* Cu3Au-type TaIr3 (110): r2SCAN vacuum work function 4.43 eV
* Zr8Bi (061) (Cmcm): r2SCAN vacuum work function 3.60 eV
* Heusler Co2MnSn (331): r2SCAN vacuum work function 4.28 eV
* orthorhombic dimanganese boride (012): r2SCAN vacuum work function 4.44 eV
* Mg5In3 (111) (Fmmm): r2SCAN vacuum work function 3.88 eV
* CaZn3Pt4O12 (100) (Im-3): r2SCAN vacuum work function 6.79 eV
* Ti2TaSn (Fm-3m), (111) surface: r2SCAN vacuum work function 4.13 eV
* Hf2GaSi (10-1) (P21/m): r2SCAN vacuum work function 4.71 eV
* CoSn (201) (P213), nonmagnetic calculation: PBEsol vacuum work function 4.49 eV
* Mn2Ge (11-20) (P63/mmc): r2SCAN vacuum work function 4.27 eV
* SrPd2In (10-13) (P63/mmc): r2SCAN vacuum work function 3.47 eV
* Nb2PdSe6 (20-1) (C2/m): r2SCAN vacuum work function 5.32 eV
* Ti3Sn (Pm-3m), (221) surface: r2SCAN vacuum work function 3.94 eV
* L12 Fe3Ge (211): r2SCAN vacuum work function 4.46 eV
* Y4Mg3Tl (R-3m), (01-15) surface: r2SCAN vacuum work function 3.30 eV
* ScPd2B (11-24) (P6222): r2SCAN vacuum work function 4.08 eV
* Mn2Fe5Al (112) (P4/mmm): r2SCAN vacuum work function 4.72 eV
* Ti4C3O (R-3m), (01-18) surface: r2SCAN vacuum work function 3.43 eV
* NiAuSn (111) (Pnma), nonmagnetic calculation: r2SCAN vacuum work function 4.56 eV
* Sm3Mg2Al (11-20) (P-3m1): r2SCAN vacuum work function 3.57 eV
* Mn3N (P6322), (11-21) surface: r2SCAN vacuum work function 4.07 eV
* TmNiSn (210) (Pnma), nonmagnetic calculation: r2SCAN vacuum work function 3.75 eV
* CaMnC (001) (P4/nmm): r2SCAN+rVV10 vacuum work function 3.44 eV
* Zr5AgBi3 (11-22) (P63/mcm): r2SCAN vacuum work function 3.77 eV